crystal; space group; case; theory; remark; result
V_O in a-InGaZnO4; -; averaged over sites, EF = CBM, ½O2 reference; DFT-r2SCAN; "a learned potential made the glass; not checked against measurements"; defect formation energy, q = +2 3.04 eV
diamond cubic Si; Fd-3m; S on Si's site, in its lowest form at each charge; DD-r²SCAN; -; triply degenerate eigenvalue of the elastic dipole tensor (q = +2, EF = Ev, > 0 for dilatation of the crystal) 0.1 eV
reaction Ti(N(CH3)2)2Cl2* → Ti(N(CH3)2)Cl2* + N(CH3)2* on Al-terminated Al3Ti(110); -; -; harmonic transition-state theory on rev-vdW-DF2; this method missed its lab check on barriers; "log10 kf(200 °C) in s⁻¹ 6.9; log10 kf(300 °C) in s⁻¹ 8.1; log10 kf(400 °C) in s⁻¹ 8.9; base-10 logarithm of the per-site reverse rate constant in s⁻¹ at 300 °C and unit coverages 5.0; log10 of the reactive sticking probability at 300 °C 0.0"
asymmetrical tilt boundary (-1 7 -6)/(-2 3 -1) in face-centered cubic rhodium, tilt axis [111], misorientation 33.3°; -; -; DFT-PBEsol; not checked against measurements; EGB 1.81 J/m2
CHCHCHC* on Al/Ir-terminated IrAl(110); -; -; rev-vdW-DF2; -; "sum of net atomic Bader charges over the adsorbate -1.08 e; change in work function due to adsorption of one adsorbate per 1.02 nm² -0.55 eV; harmonic ν_max of the adsorbate 3073 1/cm"
reaction of aqueous VO(OH)3 with C2H4O2 to form VO(C2H3O2)(OH)2(H2O); -; ligand, in any protonation state: acetate; PBE0-D3(BJ)/SMD//B3LYP-D4 with no outer waters; not checked against measurements, and ωB97M-V/SMD's mean absolute error on binding constants is 8.1 log units; log Keq at 25 °C -5.2
H at an interstitial site near the interface between the MoS2 monolayer and its amorphous HfO2 overlayer; -; distance to interface 1 = 4.3 Å, in a-HfO2, local coordination 1 Hf + 1 O at q = +1, 2 Hf at q = -1; HISS; "one site in one model; a metastable level in HSE06; its depth differs with its charge; the same calculation in HSE06 missed its lab check"; ε(0/-1) − E_VBM (monolayer MoS2) 0.84 eV
amorphous SiO2 with 4.1 OH per nm²; -; "reaction O-H* + Ru(EtCp)2 → O-Ru(EtCp)* + EtCpH (Ru(EtCp)2 = bis(ethylcyclopentadienyl)ruthenium) at a full inhibitor layer of methanesulfonic acid (bound by MeSO3H + OH* → CH3SO3* + H2O; 3.4 per nm²), less one molecule per cell,, 1.45 nm² cell, gas at 10 Pa"; transition-state theory on optB88-vdW//r²SCAN+rVV10; "not checked against measurements; from a constrained structure, not a true saddle; one patch of a glass that a learned potential made; the slab has a lower form; with estimated vibrations"; "Arrhenius parameter Ea for the rate constant from the adsorbed state at 250 °C 2.80 eV; log10 of the rate constant from the adsorbed state in s⁻¹ at 250 °C -15.9; log10 of the back-reaction rate constant in s⁻¹ at 250 °C 3.1; decadic logarithm of the reaction probability per incident molecule at 250 °C -24.1"
aqueous [Hf(C5H7O2)(OH)(H2O)4]²⁺; -; "pentagonal bipyramidal, singlet, ligand bound by 2 carbonyl O; ligand, in any protonation state: acetylacetonate"; ωB97M-V/SMD//B3LYP-D4 with no outer waters; -; "highest occupied orbital eigenvalue εH -9.416 eV; LUMO energy (may be a diffuse state) 0.064 eV; continuum solvation energy -851.0 kJ mol⁻¹; electric dipole moment μ (centre-of-mass origin) 12.67 D"
bare Ru(0001) surface; -; "bis(ethylcyclopentadienyl)ruthenium adsorbed on a full inhibitor layer of isopropanol (bound by iPrOH → C3H7O* + ½ H2; 3.8 per nm²), less one molecule per cell,, surface cell area 1.57 nm², p = 10 Pa"; transition-state theory on rev-vdW-DF2//r²SCAN+rVV10; "not checked against measurements; with estimated vibrations"; log10(θ) at adsorption-desorption equilibrium for the intact molecule, 250 °C, reactions ignored -7.2
the transition state of the gas-phase abstraction Ir(MeCp)(chd) + CH3 → Ir(cyclo[CH2CHCHCHCHCH])(MeCp) + CH4; -; "doublet path; chd: 1,3-cyclohexadiene"; ωB97X-D3(BJ); -; "magnitude of ν_imag 1620 1/cm; total Hirshfeld charge of the reactant 1 fragment 0.04 e; Nα − Nβ on the first reactant fragment 0.47"
WC; P-6m2, No. 187; migration of the H interstitial, highest-energy transition state of 3D migration, H neighboring 1 C, host C off-site; DFT-r2SCAN; -; "minimum H-C distance 1.12 Å; off-center displacement of H from the vacancy at the nearest ideal C site 0.88 Å; jump length of H 2.92 Å"
gas-phase dissociation SnMe3(NCO)⁺ → SnMe2(NCO)⁺ + CH3; -; -; ωB97M-V//ωB97X-D3(BJ); not checked against measurements; energy of dissociation at 0 K 0.73 eV
AlN (wurtzite), Hf content 12.5% of cation sites, compensating cation vacancies 4.17% of cation sites; -; 0 GPa, Al40Hf6N48 quasirandom supercell, single configuration; DFT (LDA); the same calculation in r2SCAN+rVV10 missed its lab check; "ordinary component of the high-frequency dielectric tensor, E ⊥ c 4.92; ε∞ (E ∥ c) 5.18"
amorphous Ga2O3; -; "O atom (bonded to 3 Ga; 3.73 Å from the defect) at an O vacancy (charge +2; the missing O was bonded to 3 Ga; nearest metals Ga at 2.0 Å, Ga at 2.1 Å, Ga at 2.7 Å, Ga at 3.0 Å and Ga at 3.0 Å)"; HSE06 on r²SCAN geometries; "such values missed their lab check; a learned potential made the glass"; oxygen-17 quadrupolar coupling C_Q -5.62 MHz
amorphous In-Ga oxide (In:Ga = 2:1); -; "O atom (bonded to 2 In and 1 Ga; 2.82 Å from the defect) at an O vacancy (charge +2; the missing O was bonded to 2 In and 2 Ga; nearest metals Ga at 2.2 Å, In at 2.6 Å, In at 2.7 Å, Ga at 2.7 Å and Ga at 3.4 Å)"; DFT-r2SCAN; "not checked against measurements; a learned potential made the glass; without the cell's charged background, about 0.2 eV higher per unit of positive charge; with the core hole its sign may differ"; "initial-state O 1s binding energy relative to the average for oxygen in the defect-free film 0.20 eV; initial-state O 1s core-level shift (CLS) from the same atom's binding energy in the pristine structure 0.34 eV"